Simulation summary

We ran r²SCAN+rVV10 on the added Hf atom (originally bonded to 6 F) carrying 2 CO on HfF$_4$(100) + 1 HfF$_4$ unit (simulation cell with a 1.52 nm² cross-section parallel to the surface) and found that its Bader charge of the Hf atom is 2.85 e, its total Bader charge of the ligands is 0.14 e, its outward displacement of the Hf atom is -0.05 Å, its length of the Hf atom's shortest bond to the surface is 1.97 Å and its number of the Hf atom's remaining bonds to the surface is 4.